When the (100) ScNiSi3 surface (Cmmm, #65) (7.6 Å film) is calculated with vdW-DF-cx, the DOS within ~0.2 eV of EF is 0.486 states/eV per atom.